Relaxed structures from a DFT study of pyridine adsorbed on bare amorphous HfO2

They can include metastable forms and reference structures, such as a clean host or a free molecule. Learned potentials proposed many of the starting structures, and made any amorphous part.

A slab (C5H11Hf28NO59), relaxed in r2SCAN+rVV10 with the first 49 atoms held:
104
Lattice="11.0452 0 0 -0.3012 10.8186 0 0 0 32" pbc="T T F"
H 3.936 6.808 5
O 4.146 7.473 5.655
H 0.503 1.544 6.021
H 2.618 3.776 6.006
O 1.034 0.885 6.479
O 1.971 3.436 6.627
H 6.892 8.544 6.691
O 1.544 9.102 6.869
O 9.528 8.735 7.066
Hf 3.057 7.979 7.209
H 4.377 10.627 7.22
O 2.018 6.307 7.3
O 4.565 9.685 7.311
O 6.901 8.257 7.61
Hf -0.088 9.996 7.559
O 10.165 4.413 7.75
Hf 2.333 1.742 7.914
O 4.261 1.958 7.916
Hf 1.026 4.792 7.981
H 6.879 6.044 7.958
O 9.872 0.572 8.287
O 6.962 5.309 8.578
O 7.571 2.533 8.751
Hf 8.725 8.243 8.782
O 1.72 0.124 8.932
Hf 5.617 9.168 9.042
O 1.548 3.061 9.13
Hf 8.717 4.309 9.109
O 3.958 7.954 9.117
Hf 5.618 2.347 9.356
O 9.403 6.454 9.389
O 10.53 9.066 9.431
O 5.564 0.263 9.567
Hf 8.797 1.012 9.78
O 7.66 9.826 9.836
O 0.983 5.385 9.872
O 5.046 4.194 9.951
O 6.887 7.56 9.973
O 9.74 2.813 10.215
Hf 6.206 5.764 10.69
O 1.466 8.172 10.661
Hf 0.733 10.249 10.7
Hf -0.152 6.857 10.828
Hf 0.517 3.438 10.92
O 7.726 4.499 10.956
O 4.279 2.079 11.061
O 6.846 1.814 11.203
Hf 3.387 7.977 11.179
O 5.192 9.052 11.168
O 9.944 0.185 11.287
O 4.156 6.132 11.326
O 0.992 1.496 11.376
O 2.822 10.184 11.508
Hf 5.115 0.283 11.629
O 10.306 5.058 11.609
Hf 3.994 3.958 11.733
Hf 7.384 8.722 11.75
O 9.422 8.085 11.852
O 2.021 4.138 12.153
O 6.762 6.893 12.414
Hf 7.436 3.102 12.638
O 5.747 4.432 12.628
O 6.672 10.444 12.573
O 0.47 9.931 12.757
O 0.489 6.825 12.947
Hf 10.74 1.038 13.025
O -0.075 3.131 13.171
O 3.068 8.128 13.284
O 8.746 1.659 13.411
O 4.458 0.264 13.505
O 3.793 2.893 13.55
Hf 10.354 5.136 13.597
O 8.371 4.708 13.698
Hf 10.255 8.572 13.806
Hf 2.312 10.161 13.878
Hf 1.913 3.3 14.01
O 7.91 8.665 13.95
O 1.528 1.273 14.113
O 6.296 2.502 14.203
Hf 7.551 6.532 14.204
Hf 7.629 10.777 14.274
O 3.391 5.267 14.355
Hf 2.026 6.805 14.394
O 9.665 10.448 14.446
Hf 5.078 4.183 14.749
O 9.558 6.781 14.651
O 0.901 4.937 14.845
O 1.003 8.568 14.879
Hf 4.893 1.106 15.286
O 6.231 5.736 15.353
O 6.6 0.16 15.682
O 3.077 10.668 15.664
O 4.458 2.902 16.128
N 2.589 6.898 16.646
H 2.436 8.966 16.74
H 2.817 4.843 16.761
C 2.925 5.772 17.302
C 2.708 8.073 17.29
C 3.4 5.776 18.599
C 3.19 8.153 18.587
H 3.286 9.127 19.049
H 3.663 4.837 19.066
C 3.543 6.992 19.254
H 3.927 7.03 20.267

A slab (C5H11Hf28NO59), relaxed in r2SCAN+rVV10 with the first 49 atoms held:
104
Lattice="11.0452 0 0 -0.3012 10.8186 0 0 0 32" pbc="T T F"
H 3.936 6.808 5
O 4.146 7.473 5.655
H 0.503 1.544 6.021
H 2.618 3.776 6.006
O 1.034 0.885 6.479
O 1.971 3.436 6.627
H 6.892 8.544 6.691
O 1.544 9.102 6.869
O 9.528 8.735 7.066
Hf 3.057 7.979 7.209
H 4.377 10.627 7.22
O 2.018 6.307 7.3
O 4.565 9.685 7.311
O 6.901 8.257 7.61
Hf -0.088 9.996 7.559
O 10.165 4.413 7.75
Hf 2.333 1.742 7.914
O 4.261 1.958 7.916
Hf 1.026 4.792 7.981
H 6.879 6.044 7.958
O 9.872 0.572 8.287
O 6.962 5.309 8.578
O 7.571 2.533 8.751
Hf 8.725 8.243 8.782
O 1.72 0.124 8.932
Hf 5.617 9.168 9.042
O 1.548 3.061 9.13
Hf 8.717 4.309 9.109
O 3.958 7.954 9.117
Hf 5.618 2.347 9.356
O 9.403 6.454 9.389
O 10.53 9.066 9.431
O 5.564 0.263 9.567
Hf 8.797 1.012 9.78
O 7.66 9.826 9.836
O 0.983 5.385 9.872
O 5.046 4.194 9.951
O 6.887 7.56 9.973
O 9.74 2.813 10.215
Hf 6.206 5.764 10.69
O 1.466 8.172 10.661
Hf 0.733 10.249 10.7
Hf -0.152 6.857 10.828
Hf 0.517 3.438 10.92
O 7.726 4.499 10.956
O 4.279 2.079 11.061
O 6.846 1.814 11.203
Hf 3.387 7.977 11.179
O 5.192 9.052 11.168
O 9.944 0.186 11.287
O 4.156 6.132 11.326
O 0.992 1.496 11.376
O 2.822 10.184 11.508
Hf 5.115 0.283 11.629
O 10.305 5.058 11.608
Hf 3.994 3.959 11.732
Hf 7.384 8.722 11.75
O 9.422 8.085 11.851
O 2.021 4.139 12.154
O 6.762 6.893 12.414
Hf 7.435 3.102 12.638
O 5.746 4.432 12.628
O 6.672 10.444 12.573
O 0.47 9.931 12.756
O 0.489 6.825 12.946
Hf 10.74 1.039 13.025
O -0.075 3.131 13.171
O 3.067 8.127 13.284
O 8.746 1.659 13.411
O 4.457 0.265 13.505
O 3.792 2.896 13.55
Hf 10.354 5.137 13.596
O 8.371 4.708 13.698
Hf 10.254 8.572 13.805
O 7.909 8.665 13.95
Hf 2.312 10.161 13.878
Hf 1.913 3.301 14.011
O 1.528 1.273 14.113
O 6.295 2.5 14.203
Hf 7.55 6.531 14.204
Hf 7.628 10.777 14.274
O 3.391 5.269 14.361
Hf 2.025 6.806 14.395
O 9.665 10.448 14.445
Hf 5.078 4.182 14.749
O 9.557 6.781 14.651
O 0.9 4.938 14.845
O 1.001 8.569 14.878
Hf 4.892 1.104 15.287
O 6.232 5.734 15.353
O 6.601 0.159 15.683
O 3.076 10.665 15.665
O 4.456 2.901 16.127
N 2.573 6.906 16.652
H 2.84 4.855 16.761
H 2.38 8.97 16.75
C 2.912 5.783 17.311
C 2.652 8.08 17.304
C 3.347 5.789 18.621
C 3.091 8.162 18.616
H 3.613 4.853 19.092
H 3.153 9.134 19.086
C 3.444 7.003 19.288
H 3.793 7.043 20.313
